DFT results

wurtzite GaN co-doped with Be (16.7% of cation sites) and Ge (16.7% of cation sites), stress-free, one quasi-random Ga32Be8Ge8N48 cell, single domain / DFT-LDA (remark: not checked against measurements) / e<sub>33</sub>: 0.69 C/m² / e<sub>31</sub>: -0.37 C/m² / e<sub>15</sub>: -0.25 C/m² / effective thin-film piezoelectric coefficient e<sub>31</sub>,f: -0.53 C/m²
wurtzite ZnS with Ca on 25% of the cation sites, stress-free, one quasi-random Zn36Ca12S48 cell, single domain / DFT (PBEsol) (remark: not checked against measurements) / e<sub>33</sub>: 0.70 C/m² / e<sub>31</sub>: -0.41 C/m² / e<sub>15</sub>: -0.24 C/m² / effective thin-film piezoelectric coefficient e<sub>31</sub>,f: -0.72 C/m²
polar orthorhombic (Pca21) HfO2 with Mg on 3.12% of the cation sites and Mo on 3.12% of the cation sites, stress-free, one quasi-random Hf30MgMoO64 cell, single domain, axis 1 the long one and 3 along the polarization as counted from fluorite / DFT-LDA (remark: not checked against measurements) / e<sub>33</sub>: -1.48 C/m² / e<sub>31</sub>: -1.55 C/m² / e<sub>32</sub>: -1.41 C/m² / e<sub>15</sub>: -0.20 C/m² / e<sub>24</sub>: 0.73 C/m²
polar orthorhombic (Pca21) HfO2 with Ca on 3.12% of the cation sites, compensating vacancies on 1.56% of the O sites and uncompensated vacancies on 1.56% of the O sites, stress-free, one quasi-random Hf31CaO62 cell, single domain, axis 1 the long one and 3 along the polarization as counted from fluorite / DFT-LDA (remark: not checked against measurements) / e<sub>33</sub>: -1.47 C/m² / e<sub>31</sub>: -0.96 C/m² / e<sub>32</sub>: -1.28 C/m² / e<sub>15</sub>: -0.10 C/m² / e<sub>24</sub>: 0.71 C/m²
Pca2₁ ZrO<sub>2</sub> with 12.5% Eu on cation sites, compensated by vacancies on 3.12% of O sites, stress-free, one quasi-random Zr28Eu4O62 cell, single domain, axis 1 the long one and 3 along the polarization as counted from fluorite / DFT (PBEsol) (remark: not checked against measurements; a more distorted form of the stress-free polar phase is lower; functionals disagree widely) / e<sub>33</sub>: -1.03 C/m²
Hf<sub>0.5</sub>Zr<sub>0.5</sub>O<sub>2</sub> in the polar orthorhombic (Pca2₁) phase with anion-site N (3.12%) and compensating vacancies on 1.56% of the O sites, (111) film at -2% biaxial strain, one quasi-random Hf16Zr16O61N2 cell, single domain, axis 1 the long one and 3 along the polarization as counted from fluorite / DFT-LDA (remark: not checked against measurements) / e<sub>33</sub>: -1.67 C/m² / e<sub>31</sub>: -0.67 C/m² / e<sub>32</sub>: -1.49 C/m² / e<sub>15</sub>: -0.02 C/m² / e<sub>24</sub>: 0.81 C/m²
polar orthorhombic (Pca21) Hf0.5Zr0.5O2 with La on 6.25% of the cation sites and Ta on 6.25% of the cation sites, (001) film at +2% biaxial strain, one quasi-random Hf14Zr14La2Ta2O64 cell, single domain, axis 1 the long one and 3 along the polarization as counted from fluorite / DFT-LDA (remark: not checked against measurements) / e<sub>33</sub>: -2.34 C/m² / e<sub>31</sub>: -2.65 C/m² / e<sub>32</sub>: -1.86 C/m² / e<sub>15</sub>: -0.48 C/m² / e<sub>24</sub>: 0.56 C/m²
Sc/P co-substituted Pca2₁ Hf<sub>0.5</sub>Zr<sub>0.5</sub>O<sub>2</sub> (Sc on 9.38% of cation sites, P on 9.38% of cation sites), stress-free, one quasi-random Hf13Zr13Sc3P3O64 cell, single domain, axis 1 the long one and 3 along the polarization as counted from fluorite / DFT (PBEsol) (remark: not checked against measurements) / e<sub>33</sub>: -0.23 C/m² / e<sub>31</sub>: -1.17 C/m² / e<sub>32</sub>: -1.15 C/m² / e<sub>15</sub>: -0.09 C/m² / e<sub>24</sub>: 0.77 C/m²